Computed values

| Compound | Space group | Case | Method | Remark | Result |
|---|---|---|---|---|---|
| defect chalcopyrite CdAl₂Te₄ | - | indium-for-cadmium substitution | r2SCAN+rVV10 with HSE06 band edges | - | PL FWHM (300 K, hole capture, initial charge 0) 0.33 eV |
| monoclinic La₅O₂NS₄ | C2/m | missing oxygen atom, site 4i at 0.5 0 0.09 | r2SCAN with HSE06 band edges | further charges may be stable | PL FWHM (300 K, hole capture, initial charge +1) 0.44 eV |
| InGaO3 | R-3 | N on O's site | r2SCAN with HSE06 band edges | further charges may be stable | PL FWHM (300 K, hole capture, initial charge -1) 0.58 eV |
| tetragonal AgMg₂AlTe₄ | I4̄2m | fluorine-for-tellurium substitution | r2SCAN+rVV10 with HSE06 band edges | - | PL FWHM (300 K, electron capture, initial charge 0) 0.40 eV |
| monoclinic PdGeO₄ | C2/m | hydrogen at an interstitial site | r2SCAN+rVV10 with HSE06 band edges | further charges may be stable | PL FWHM (300 K, hole capture, initial charge 0) 0.56 eV |
| CuMg2AlSe4 | I-42m | Er on Cu's site | r2SCAN with HSE06 band edges | - | PL FWHM (300 K, hole capture, initial charge +1) 0.28 eV |
| monoclinic LiGaW₂O₈ | P2/c | terbium-for-lithium substitution | r2SCAN with HSE06 band edges | - | PL FWHM (300 K, hole capture, initial charge +1) 0.65 eV |
| trigonal AlSnSbO₆ | P3̄1c | aluminum antisite on the tin site | r2SCAN with HSE06 band edges | further charges may be stable | PL FWHM (300 K, electron capture, initial charge 0) 0.71 eV |
| monoclinic ZrO₂ | - | potassium at an interstitial site | r2SCAN with HSE06 band edges | further charges may be stable | PL FWHM (300 K, hole capture, initial charge 0) 0.51 eV |
| monoclinic YScO₂Se | P2₁/m | zirconium-for-scandium substitution | r2SCAN with HSE06 band edges | further charges may be stable | PL FWHM (300 K, hole capture, initial charge 0) 0.43 eV |
| monoclinic BeP₂ | C2/c | sulfur-for-phosphorus substitution, site 8f at 0.17 0.06 0.92 | r2SCAN with HSE06 band edges | - | PL FWHM (300 K, hole capture, initial charge 0) 0.34 eV |
| 2H delafossite AgAlO₂ | - | europium-for-silver substitution | r2SCAN with HSE06 band edges | further charges may be stable | PL FWHM (300 K, electron capture, initial charge +2) 0.38 eV |